Calculated properties

hydroxylated α-cristobalite SiO2(101) (single silanols, 4.9 OH/nm²), reaction O-Sn(iPr)(NMe2)2* + NH3 → O-Sn(iPr)(NH2)(NMe2)* + HNMe2 (co-reactant's ligand exchange; following O-H* + Sn(iPr)(NMe2)3 → O-Sn(iPr)(NMe2)2* + HNMe2; the grafted Sn is bonded to one O of the surface), periodic cell with a 1.63 nm² cross section by HSE06-D3(BJ)//r²SCAN+rVV10 with a CCSD(T) cluster correction (remark: not checked against measurements) => reactant adsorption energy (negative if bound) -0.67 eV, energy of the separated products relative to the separated reactants 0.21 eV, ΔE_rxn from separated reactants to products still adsorbed on the surface -0.28 eV, energy change on desorption of the product molecule (adsorbed → gas) 0.50 eV